DFT results

Within ωB97X-D3(BJ), the gas-phase abstraction SiHCl3 + GeH3 → SiHCl2 + GeH3Cl is found to have a newly formed Ge–Cl bond distance in product 2 of 2.15 Å, a Mayer bond order (MBO) of the newly formed Ge–Cl bond in the second product of 1.01 and a Hirshfeld (stockholder) charge on the second product's Ge atom of 0.33 e. the product-side complex on the gas-phase ligand-exchange pathway from MoCl4 + GeH4 to MoHCl3 + GeH3Cl (S = 1) was studied in ωB97X-D3(BJ), where its distance between the Ge and Cl atoms that become bonded in the reaction equals 2.20 Å and its Ge–Cl Mayer BO (bond made in the reaction) equals 0.83.